DFT results

Task: estimate the PBE result for Mg5ZnO6 [C2/m] (-1% biaxial strain in the (001) plane).
Answer: mean electron mass 0.33 m_e